Computed values

WC predicts that B1 AlN (-1% uniaxial strain along [110]) has a hole eff. mass (directional harmonic avg.) of 0.600 m_e.
MS-B86bl gives K2Cd2STeSe [Cm] an E_f of -0.84 eV atom⁻¹.
SevenNet-l3i5 (machine-learned potential) predicts that MnCu3 [Pm-3m] (remark: not the ground state) has a speed of sound (longitudinal, polycrystalline) of 4.753 km/s, a polycrystalline shear wave velocity of 2.220 km/s and an elastic Debye temperature θD of 320.1 K.
MACE-MPA-0 (machine-learned potential) gives BaNi2Si [R3m] a C11 of 144.9 GPa, a C12 of 63.99 GPa, a C13 of 19.67 GPa, a C33 of 97.66 GPa and a C44 of -9.99 GPa.
DFT-LDA gives CuPt-ordered In2AsSb (at 6 GPa) a density of states N(E) averaged over approximately EF ± 0.2 eV of 0.032 states/eV per atom.
r2SCAN+rVV10 gives Si2H2Cl4 [P2_1/c] (+1% uniaxial strain along [001]) a calculated Eg of 4.98 eV.
DFT-LDA predicts that YNi4B [P6/mmm] (at 7.5 GPa) has a density of states N(E) averaged over approximately EF ± 0.4 eV of 0.544 states/eV per atom.
HISS predicts that Fe2InSi [P4/mmm] (spins ferromagnetic) has a density of states N(E) averaged over approximately EF ± 0.4 eV of 0.316 states/eV per atom, a degree of spin polarisation around EF of -35.06 % and a largest local magnetic moment (spin contribution) of 2.417 Bohr magnetons.
optB88-vdW predicts that WB2 [R-3m] has a density of states N(E) averaged over approximately EF ± 0.2 eV of 0.302 states/eV per atom.
MS1 gives TaMnNi5Rh [Pmmm] (+1.6% uniaxial strain along [010]) an atomic volume of 12.1 Å3/atom.
mBEEF predicts that BaSc2Te4O12 [P-1] has a hole eff. mass (directional harmonic avg.) of 1.619 m_e.
mBEEF gives RbBaCl3 [R-3] (remark: doubtful: it includes the strain energy of another functional's geometry) an E_f of -2.64 eV atom⁻¹.
MS2 predicts that WMoNi2 [P4/mmm] (remark: doubtful) has an average Fermi velocity of 3.632 10⁵ m/s.
r2SCAN meta-GGA predicts that Fe2Co2Cu5Au3 [Cm] (-1.5% biaxial strain in the (001) plane) has a net magnetization of 0.83 μB/atom.
Experimentally, unstrained CdGeP2 (chalcopyrite, I-42d) has a refractive index of 3.15 (at 10600 nm). LAK gives CdGeP2 chalcopyrite (+2.4% biaxial strain in the (110) plane) an absorption edge at α = 10 μm⁻¹ of 2.103 eV, an optical reflectivity at a wavelength of 589 nm of 37.33 %, a RI at 589 nm of 4.084, an optical extinction coefficient at a wavelength of 589 nm of 0.469, a RI at 193 nm of 1.534 and an optical extinction coefficient at a wavelength of 193 nm of 2.378.
PET-OMat-S (machine-learned potential) gives Na3Ca3Sb2Bi [P-62m] a wavenumber of the lowest-lying optical phonon at the Brillouin zone centre (negative if imaginary) of 63.65 1/cm.
DD-PBE0 gives Li2O [P42/mnm] a calculated Eg (direct) of 6.658 eV.
r2SCAN meta-GGA predicts that Tl6WO12 [R-3] (+4.5% shear strain between [11-20] and [0001]) has an avg. NN distance rNN of 2.055 Å, a shortest O nearest-neighbour distance of 1.918 Å and a longest O–neighbour distance in the first coordination sphere of 2.416 Å.
r2SCAN meta-GGA predicts that Sc2In2GaN5 [R3m] has an atomic volume of 11.5 Å3/atom.
MVS predicts that Sr2RuBiO6 [Fm-3m] has a largest local magnetic moment (spin contribution) of 2.273 Bohr magnetons.
SevenNet-0 (machine-learned potential) gives KCs3I4 [Cmmm] (remark: without LO-TO splitting) a top zone-centre optical mode of 80 1/cm.
r2SCAN meta-GGA gives Cd4SiGe3N8 [P-4] a conduction-band effective mass of 0.18 m_e.
r2SCAN meta-GGA gives MoRuCo [P6_3/mmc] (+2.25% uniaxial strain along [1-100]) a lattice parameter along the a axis of 4.216 Å, a unit-cell parameter c of 5.208 Å, a crystallographic density Dx of 10.77 g/cc, an avg. NN distance rNN of 2.469 Å, a shortest Ru nearest-neighbour distance of 2.604 Å and a longest Ru–neighbour distance in the first coordination sphere of 2.784 Å.
rVV10 predicts that C22H18O2 [P-1] (at 2 GPa) (remark: doubtful: the result may have an error that comes from the set-up or the analysis) has a longest C–neighbour distance in the first coordination sphere of 1.518 Å.